Crystal  Space group  Functional  Bulk modulus B [GPa]
Tl2AgVS4  C2/c, #15  r2SCAN+rVV10  25